First-principles data

r²SCAN predicts that the potassium strontium antimonide KSrSb (P4/nmm) (constrained to the KCaSb lattice) has a strong optical absorption onset E<sub>onset</sub> at 10 μm⁻¹ of 2.442 eV, a reflectance (589 nm) of 26.00 %, a RI at 589 nm of 3.061, an extinction coefficient κ (λ = 589 nm) of 0.231, a RI at 193 nm of 0.737 and an extinction coefficient κ (λ = 193 nm) of 1.368.

PET-OMAD-S (machine-learned potential) predicts that Au<sub>4</sub>AgIn intermetallic (C2/m) (+1.6% strain applied along the [001] axis) (remark: without LO-TO splitting) has a highest-frequency Γ mode without LO–TO splitting of 153 cm-1.

r²SCAN gives the cadmium mercury zinc telluride CdHgZn<sub>2</sub>Te<sub>4</sub> (Cm) a lowest ω<sub>opt</sub>(Γ) (< 0 if imaginary) of 24.01 cm-1.

GGA-PBEsol predicts that lithium hydrogen selenide (Ama2) has a low-frequency dielectric constant of 5.4.

LDA predicts that GaAlSb2 (I-42d) has a theoretical smallest direct gap of 0.870 eV.

r²SCAN gives the beryllium cadmium sulfide BeCd<sub>2</sub>S<sub>3</sub> (Cmc2<sub>1</sub>) a lowest ω<sub>opt</sub>(Γ) (< 0 if imaginary) of 54.08 cm-1, an average high-frequency dielectric constant of 5.365 and a static refractive index n(0) averaged over directions of 2.316.

HSE06+D3(BJ) gives MgVI4 (R-3m) (+1.2% uniaxial strain along [11-20]) (remark: without LO-TO splitting) a highest-frequency Γ mode without LO–TO splitting of 292 cm-1.

HSE predicts that Lu2AsBi (R-3m) (+2.4% biaxial strain in the (0001) plane) has a lowest ω<sub>opt</sub>(Γ) (< 0 if imaginary) of 79.75 cm-1.